Computed values

Q: What does HSE06@PBE give for ferroelectric NNaO<sub>2</sub>?
A: The computed gap between the highest occupied and lowest unoccupied levels is 4.347 eV.

Task: estimate the B3LYP result for a neutral P-on-S antisite (site 2 of 3) in AsPS3 (P21/c) (40-atom cell).
Answer: computed gap between the highest occupied and lowest unoccupied levels 1.589 eV, cell spin magnetic moment 1 μ_B and largest atomic spin magnetic moment 0.300 μ_B

Task: estimate the HSE06@PBE result for N substituting for O (site 1 of 3) in HfSi3O8 (C2/m) (12.5% N).
Answer: computed gap between the highest occupied and lowest unoccupied levels 2.965 eV, cell spin magnetic moment 1 μ_B and largest atomic spin magnetic moment 0.312 μ_B

Task: estimate the DFT (LDA) result for P<sub>S</sub> in Cs<sub>2</sub>MnS<sub>2</sub> (Ibam) (x_P = 25%).
Answer: computed gap between the highest occupied and lowest unoccupied levels 0.000 eV